compound	space group	system	functional	E_surf [J/m2]
YAlO₃ (yttrium monoaluminate)	R3̄c	(112̄0) surface plane, 10.6-Å-thick slab	DFT-PBE	1.23